Formula & Symmetry & Functional & Heat of formation [eV/atom] & experimental value \\
\hline
CoWP & No. 129 & r²SCAN & -0.28 & - \\
Zr6PtBi2 & P-62m & r²SCAN & -0.61 & - \\
δ-molybdenum mononitride & No. 186 & r²SCAN & -0.51 & MoN (phase not stated): formation enthalpy -70 kJ/mol \\
Na3SeO4F & No. 215 & r²SCAN & -1.78 & - \\